Q: What does B2GP-PLYP-D3(BJ)//ωB97X-D3(BJ) give for the gas-phase dissociative electron attachment e⁻ + AlMe2(NEtMe) → AlMe2⁻ + NEtMe (remark: not checked against measurements)?
A: The thermochemical threshold energy at 0 K is 3.24 eV.

Task: estimate the r2SCAN-D4//ωB97X-D3(BJ) result for the OCFCO + F⁺ + 2e⁻ channel in the electron ionization of gas-phase (COF)₂ (parent molecule: oxalyl fluoride).
Answer: thermochemical threshold energy at 0 K 22.38 eV

Q: What does ωB97M-V//ωB97X-D3(BJ) give for the gas-phase dissociative ionization e⁻ + SiMeF3 → SiMeF2 + F⁺ + 2 e⁻ (remark: not checked against measurements)?
A: The thermochemical threshold energy at 0 K is 24.50 eV.

Task: estimate the r2SCAN-D4//ωB97X-D3(BJ) result for the MoF₄⁺ + S + 2e⁻ channel in electron ionization of gaseous MoSF₄ (remark: not checked against measurements).
Answer: thermochemical threshold energy at 0 K 13.44 eV

Q: What does ωB97M-V//ωB97X-D3(BJ) give for the gas-phase ion-pair formation e⁻ + Si(CF3)F → SiF⁺ + CF3⁻ + e⁻ (remark: not checked against measurements)?
A: The thermochemical threshold energy at 0 K is 8.45 eV.

Task: estimate the ωB97M-V//ωB97X-D3(BJ) result for the reaction Si(SiH₃)₃(g) + e⁻ → Si(SiH₃)₂⁻(g) + SiH₃(g) (remark: not checked against measurements).
Answer: thermochemical threshold energy at 0 K 0.59 eV

Q: What does ωB97M-V//ωB97X-D3(BJ) give for the gas-phase electron-impact dissociative ionization TiS + e⁻ → Ti⁺ + S + 2e⁻ (remark: not checked against measurements; unsure, as CCSD(T) disagrees)?
A: The thermochemical threshold energy at 0 K is 10.97 eV.

Q: What does B2GP-PLYP-D3(BJ)//ωB97X-D3(BJ) give for the gas-phase ion-pair formation e⁻ + AlCl2(NHtBu) → AlCl(NHtBu)⁺ (rearranged) + Cl⁻ + e⁻ (remark: not checked against measurements)?
A: The thermochemical threshold energy at 0 K is 8.08 eV.

Q: What does ωB97M-V//ωB97X-D3(BJ) give for the gas-phase dissociative ionization e⁻ + TaCpCl4 → TaCpCl3 + Cl⁺ + 2 e⁻ (remark: not checked against measurements)?
A: The thermochemical threshold energy at 0 K is 16.25 eV.

Q: What does B2GP-PLYP-D3(BJ)//ωB97X-D3(BJ) give for dissociative attachment (e + B(SiH₃) → SiH₃⁻ + B, gas phase) (remark: not checked against measurements; a structure keeps a stray imaginary mode)?
A: The thermochemical threshold energy at 0 K is 1.18 eV.

Q: What does PBE0-D3(BJ)//ωB97X-D3(BJ) give for the gas-phase dissociative electron attachment e⁻ + Zn(OH)(hfac) → Zn(OH)⁻ + hfac (hfac: hexafluoroacetylacetonato) (remark: not checked against measurements)?
A: The thermochemical threshold energy at 0 K is 2.71 eV.

Q: What does r2SCAN-D4//ωB97X-D3(BJ) give for the gas-phase dissociative ionization e⁻ + RhCp(C2Me2) → Rh(C2Me2)⁺ + Cp + 2 e⁻ (C2Me2: 2-butyne) (remark: not checked against measurements; a ground state's spin is unsure)?
A: The thermochemical threshold energy at 0 K is 11.00 eV.